When a (0 0 1)-oriented Pd7ZnSb2As2 surface (I4/mmm) (d_slab = 14.9 Å) is calculated with HSE06 (remark: doubtful: it includes the strain energy of another functional's geometry), the specific surface energy is 1.17 J/m². When a (1 0 0)-oriented TiPtSi2 surface (Pmn2_1) (d_slab = 6.0 Å) is calculated with PBEsol (remark: doubtful: the reference from which the result counts may be unsound), the specific surface energy is 1.34 J/m².